Computed values

When the band of the torsion of OH bonded to Mo (mixed with the bend of OH bonded to Mo; the higher in wavenumber of 2 such; one mode per cell) at the reacting site after the step O-MoCl3(OH)* + H2O → O-MoCl2(OH)2* + HCl (earlier: MoCl5 binds at O-H and loses Cl as HCl, then H2O replaces the grafted group's Cl with OH, releasing HCl) on low-cristobalite SiO<sub>2</sub>(101) (single-silanol coverage: 4.9 nm⁻²) (1.6 nm² cell) is calculated with r2SCAN+rVV10 (remark: not checked against measurements; the product may have lower forms; less sure, as it couples to atoms that were held), the infrared intensity per cell for polarization perpendicular to the surface is 65 km/mol.